First-principles data

Calculations on zinc magnesium germanium oxide glass (Mg/(Zn+Mg+Ge) = 0.15, Ge/(Zn+Mg+Ge) = 0.11) with r²SCAN+rVV10 (remark: a learned potential made the glass; this method failed its lab check; its conductivities tend to be low) yield a harmonic (Allen-Feldman) thermal conductivity at 100 K of 0.447 W m-1 K-1, a harmonic (Allen-Feldman) thermal conductivity at 150 K of 0.574 W m-1 K-1, a harmonic (Allen-Feldman) thermal conductivity at 200 K of 0.657 W m-1 K-1, a harmonic (Allen-Feldman) thermal conductivity at 250 K of 0.713 W m-1 K-1, a harmonic (Allen-Feldman) thermal conductivity at 400 K of 0.796 W m-1 K-1 and a harmonic (Allen-Feldman) thermal conductivity at 500 K of 0.821 W m-1 K-1.